Task: estimate the PW6B95-D3(BJ)//ωB97X-D3(BJ) result for the product complex of the gas-phase protolysis Rh(acac)3 + HCl → Rh(acac)2Cl + Hacac (singlet; Hacac: acetylacetone (enol), acac: acetylacetonate) (remark: not checked against measurements).
Answer: relative enthalpy ΔH at 298 K (isolated reactants taken as zero) -30.7 kJ/mol

Task: estimate the r2SCAN-D4//ωB97X-D3(BJ) result for the reactant complex of the gas-phase reaction Hf(N(CH3)2)3Cp + SiH3OH → Hf(N(CH3)2)3(OSiH3) + CpH (singlet; second reactant: a molecular model of a lone silanol, in its smallest model; surface modeled: silica) (remark: not checked against measurements).
Answer: relative enthalpy ΔH at 298 K (isolated reactants taken as zero) -51.2 kJ/mol

Task: estimate the ωB97M-V//ωB97X-D3(BJ) result for the reactant complex of the gas-phase reaction MoH2Cp2 + SiCl(OSiH3)3 → MoH2CpCl + Si(OSiH3)3(cyclo[CHCHCHCHCH]) (singlet; second reactant: a molecular model of a chloride; surface modeled: silica) (remark: not checked against measurements).
Answer: relative enthalpy ΔH at 298 K (isolated reactants taken as zero) -34.6 kJ/mol

Task: estimate the r2SCAN-D4//ωB97X-D3(BJ) result for the prereaction complex for gas-phase formation of Rh(HCOO)(PF3)2 and HCl from RhCl(PF3)2 and HCOOH by protonolysis (multiplicity = 1) (remark: not checked against measurements).
Answer: relative enthalpy ΔH at 298 K (isolated reactants taken as zero) -129.5 kJ/mol

Task: estimate the r2SCAN-D4//ωB97X-D3(BJ) result for the product complex of the gas-phase reaction WF6 + Si(OH)(NH2)3 → W(OSi(NH2)3)F5 + HF (singlet; second reactant: a molecular model of a silanol on nitride; surface modeled: silicon nitride) (remark: not checked against measurements).
Answer: relative enthalpy ΔH at 298 K (isolated reactants taken as zero) -68.2 kJ/mol

Task: estimate the PBE0-D3(BJ)//ωB97X-D3(BJ) result for an intermediate of the gas-phase ligand exchange Ir(acac)(CO)2 + AlCl3 → IrCl(CO)2 + Al(acac)Cl2 (singlet, with both the old and the new bonds; acac: acetylacetonate) (remark: not checked against measurements).
Answer: relative enthalpy ΔH at 298 K (isolated reactants taken as zero) -127.9 kJ/mol

Task: estimate the r2SCAN-D4//ωB97X-D3(BJ) result for the TaBr4···SiBrCl3 product complex formed by gas-phase abstraction from TaBr5 by SiCl3 (total electron spin 1/2) (remark: not checked against measurements; strong spin-orbit coupling is left out).
Answer: relative enthalpy ΔH at 298 K (isolated reactants taken as zero) -60.8 kJ/mol

Q: What does PW6B95-D3(BJ)//ωB97X-D3(BJ) give for an intermediate of the gas-phase protolysis Ti(N(CH3)2)3Cp + HCl → Ti(N(CH3)2)2CpCl + HN(CH3)2 (singlet, whose only reacting bonds are the old Ti-N and the new H-N, off the path) (remark: not checked against measurements)?
A: The relative enthalpy ΔH at 298 K (isolated reactants taken as zero) is -80.7 kJ/mol.

Q: What does ωB97M-V//ωB97X-D3(BJ) give for an intermediate of the gas-phase ligand exchange GaF3 + AlH3 → GaHF2 + AlH2F (singlet, with both the old and the new bonds) (remark: not checked against measurements)?
A: The relative enthalpy ΔH at 298 K (isolated reactants taken as zero) is -196.2 kJ/mol.

Task: estimate the PW6B95-D3(BJ)//ωB97X-D3(BJ) result for the reactant complex of the gas-phase reaction Ru(dmbd)(CO)2 + C6H5OH → RuH(OC6H5)(dmbd)(CO)2 (singlet; second reactant: a molecular model of a phenolic hydroxyl; surface modeled: an oxidised carbon mask, or a resist; dmbd: 2,3-dimethylbutadiene) (remark: not checked against measurements).
Answer: relative enthalpy ΔH at 298 K (isolated reactants taken as zero) -64.1 kJ/mol

Task: estimate the PW6B95-D3(BJ)//ωB97X-D3(BJ) result for the product complex of the gas-phase ligand exchange Al(N(CH3)2)3 + Al(CH3)3 → Al(N(CH3)2)2(CH3) + Al(N(CH3)2)(CH3)2 (multiplicity = 1) (remark: not checked against measurements).
Answer: relative enthalpy ΔH at 298 K (isolated reactants taken as zero) -240.7 kJ/mol

Q: What does PBE0-D3(BJ)//ωB97X-D3(BJ) give for the product complex of the gas-phase protolysis Ir(acac)(CO)2 + HCl → IrCl(CO)2 + Hacac (singlet; Hacac: acetylacetone (enol), acac: acetylacetonate) (remark: not checked against measurements)?
A: The relative enthalpy ΔH at 298 K (isolated reactants taken as zero) is -46.2 kJ/mol.

Q: What does r2SCAN-D4//ωB97X-D3(BJ) give for the prereaction complex for gas-phase formation of Cu(CH3O) and HCl from CuCl and CH3OH by protonolysis (multiplicity = 1) (remark: not checked against measurements)?
A: The relative enthalpy ΔH at 298 K (isolated reactants taken as zero) is -133.9 kJ/mol.

Task: estimate the PW6B95-D3(BJ)//ωB97X-D3(BJ) result for the product adduct in the gas-phase ligand-exchange reaction of Ga(C2H5)3 with SiH2Cl2 to give Ga(C2H5)2Cl and SiH2ClCH2CH3 (multiplicity = 1) (remark: not checked against measurements).
Answer: relative enthalpy ΔH at 298 K (isolated reactants taken as zero) -112.3 kJ/mol

Q: What does r2SCAN-D4//ωB97X-D3(BJ) give for the reactant complex (RC) for the abstraction NbBr5(g) + CH3(g) → NbBr4(g) + CH3Br(g) (total electron spin 1/2) (remark: not checked against measurements)?
A: The relative enthalpy ΔH at 298 K (isolated reactants taken as zero) is -18.5 kJ/mol.

Q: What does PBE0-D3(BJ)//ωB97X-D3(BJ) give for an intermediate minimum on the potential energy surface for the gas-phase ligand exchange AlH(CH3)2 + BH3 → AlH2(CH3) + BH2CH3 (in the singlet state, with the new bonds and those yet to be cleaved) (remark: not checked against measurements)?
A: The relative enthalpy ΔH at 298 K (isolated reactants taken as zero) is -150.6 kJ/mol.

Q: What does PBE0-D3(BJ)//ωB97X-D3(BJ) give for an intermediate minimum on the potential energy surface for the gas-phase ligand exchange TiI4 + BH3 → TiHI3 + BH2I (in the singlet state, with the new bonds and those yet to be cleaved) (remark: not checked against measurements)?
A: The relative enthalpy ΔH at 298 K (isolated reactants taken as zero) is -88.9 kJ/mol.

Task: estimate the r2SCAN-D4//ωB97X-D3(BJ) result for the reactant complex of the gas-phase reaction HfCpCl3 + B(OH)(OSiH3)2 → Hf(OB(OSiH3)2)Cl3 + CpH (singlet; second reactant: a molecular model of boron's hydroxyl; surface modeled: silica) (remark: not checked against measurements).
Answer: relative enthalpy ΔH at 298 K (isolated reactants taken as zero) -31.7 kJ/mol

Q: What does PW6B95-D3(BJ)//ωB97X-D3(BJ) give for the reactant complex of the gas-phase reaction Ru(dmbd)(CO)2 + SiH3NHSiH3 → RuH(N(SiH3)2)(dmbd)(CO)2 (singlet; second reactant: a molecular model of an imide bridge; surface modeled: silicon nitride; dmbd: 2,3-dimethylbutadiene) (remark: not checked against measurements)?
A: The relative enthalpy ΔH at 298 K (isolated reactants taken as zero) is -106.2 kJ/mol.

Q: What does PBE0-D3(BJ)//ωB97X-D3(BJ) give for the association complex formed by SiBr4 and AlCl3 in the gas phase before they exchange ligands to yield SiBr3Cl and AlBrCl2 (multiplicity = 1) (remark: not checked against measurements)?
A: The relative enthalpy ΔH at 298 K (isolated reactants taken as zero) is -37.5 kJ/mol.

Task: estimate the ωB97M-V//ωB97X-D3(BJ) result for the reactant complex (RC) for the abstraction CoCl2(g) + SiH3(g) → CoCl(g) + SiH3Cl(g) (multiplicity = 3) (remark: not checked against measurements).
Answer: relative enthalpy ΔH at 298 K (isolated reactants taken as zero) -133.2 kJ/mol

Task: estimate the ωB97M-V//ωB97X-D3(BJ) result for the reactant complex (RC) of the oxidative addition Ni(PF3)3(g) + H2O(g) → NiH(OH)(PF3)3(g) (multiplicity = 1) (remark: not checked against measurements).
Answer: relative enthalpy ΔH at 298 K (isolated reactants taken as zero) -48.5 kJ/mol

Task: estimate the PW6B95-D3(BJ)//ωB97X-D3(BJ) result for the reactant complex of the gas-phase reaction Al(CH3CH(CH3)O)(CH3)2 + B(OH)(OSiH3)2 → Al(OB(OSiH3)2)(CH3CH(CH3)O)(CH3) + CH4 (singlet; second reactant: a molecular model of boron's hydroxyl; surface modeled: silica) (remark: not checked against measurements).
Answer: relative enthalpy ΔH at 298 K (isolated reactants taken as zero) -121.3 kJ/mol

Q: What does PW6B95-D3(BJ)//ωB97X-D3(BJ) give for the reactant complex of the gas-phase abstraction Si(CH3)3(N(CH3)2) + OH → Si(CH3)3(N(CH2)(CH3)) + H2O (doublet) (remark: not checked against measurements)?
A: The relative enthalpy ΔH at 298 K (isolated reactants taken as zero) is -41.8 kJ/mol.

Task: estimate the r2SCAN-D4//ωB97X-D3(BJ) result for the reactant complex of the gas-phase ligand exchange Pt(acac)2 + AlH(CH3)2 → PtH(acac) + Al(acac)(CH3)2 (singlet; acac: acetylacetonate) (remark: not checked against measurements).
Answer: relative enthalpy ΔH at 298 K (isolated reactants taken as zero) -69.2 kJ/mol

Task: estimate the ωB97M-V//ωB97X-D3(BJ) result for the reactant complex of the gas-phase protolysis Ru(EtCp)2 + HCOOH → Ru(EtCp)(HCOO) + EtCpH (singlet; EtCpH: 1-ethylcyclopentadiene) (remark: not checked against measurements).
Answer: relative enthalpy ΔH at 298 K (isolated reactants taken as zero) -32.4 kJ/mol

Q: What does PBE0-D3(BJ)//ωB97X-D3(BJ) give for the product complex of the gas-phase ligand exchange Ta((CH3)3CN)(N(CH3)2)3 + Si2H6 → TaH((CH3)3CN)(N(CH3)2)2 + CH3N(CH3)SiH2SiH3 (singlet) (remark: not checked against measurements)?
A: The relative enthalpy ΔH at 298 K (isolated reactants taken as zero) is -0.2 kJ/mol.

Task: estimate the PBE0-D3(BJ)//ωB97X-D3(BJ) result for the reactant complex of the gas-phase reaction Al(CH3CH(CH3)O)(CH3)2 + Si(OCH3)(OSiH3)3 → Al(OSi(OSiH3)3)(CH3CH(CH3)O)(CH3) + C2H6 (singlet; second reactant: a molecular model of a methoxy group; surface modeled: silica) (remark: not checked against measurements).
Answer: relative enthalpy ΔH at 298 K (isolated reactants taken as zero) -96.1 kJ/mol

Task: estimate the PW6B95-D3(BJ)//ωB97X-D3(BJ) result for the reactant complex of the gas-phase insertion SiH3N(CH3)2 + SiCl2 → CH3N(CH3)SiH2SiHCl2 (singlet) (remark: not checked against measurements).
Answer: relative enthalpy ΔH at 298 K (isolated reactants taken as zero) -89.4 kJ/mol

Task: estimate the PW6B95-D3(BJ)//ωB97X-D3(BJ) result for the reactant-side complex (HfI4 + Si(NH2)(OSiH3)3 → Hf(NH2)I3 + SiI(OSiH3)3, gas phase) (singlet; second reactant: a molecular model of an amino group on oxide; surface modeled: silicon oxynitride) (remark: not checked against measurements).
Answer: relative enthalpy ΔH at 298 K (isolated reactants taken as zero) -135.6 kJ/mol

Task: estimate the ωB97M-V//ωB97X-D3(BJ) result for the association complex formed by AlF3 and SiH2I2 in the gas phase before they exchange ligands to yield AlF2I and SiH2FI (multiplicity = 1) (remark: not checked against measurements).
Answer: relative enthalpy ΔH at 298 K (isolated reactants taken as zero) -55.6 kJ/mol

Task: estimate the r2SCAN-D4//ωB97X-D3(BJ) result for the prereaction complex for gas-phase formation of Ta(NH2NH)I4 and HI from TaI5 and N2H4 by protonolysis (multiplicity = 1) (remark: not checked against measurements).
Answer: relative enthalpy ΔH at 298 K (isolated reactants taken as zero) -98.9 kJ/mol